First-principles data

| formula | case | theory | remark | E_seg relative to a substitutional site in bulk RuAl (negative if bound) [eV] |
|---|---|---|---|---|
| Al substituting for Ru at the Σ3 (111)[1-10] symmetric tilt grain boundary in RuAl with the CsCl structure | Ru site at 1.2 Å from the GB plane, 1 antisite/0.62 nm² | DFT-r2SCAN | not checked against measurements | -0.53 |